Simulation summary

r2SCAN+rVV10 run on Ru₂TiSi (Fm-3m) finished: lattice constant a = 5.947 Å; vs experiment: a = 5.96 Å (L2_1, powder, XRD Rietveld refinement)